Computed values

Calculations on the La-Ni-Zn compound La3Ni6Zn5 (#71) (partner: Ru(0001), face: (1 0 0)) with r2SCAN+rVV10 yield an adhesion energy per unit area on Ru(0001) calculated with r2SCAN+rVV10 of 3.69 J/m^2.